Simulation summary

- delafossite LaCuO2, vanadium replacing Cu, 1 in every 8 substituted: PBEsol+SOC net spin magnetisation per cell 2 μB, max. abs. orbital moment on a single atom 0.010 μB
- Sn7C in P-43m: MACE-MPA-0 (machine-learned potential) mixing enthalpy (reference states: Sn and C, both in space group Fd-3m) 328.9 meV atom⁻¹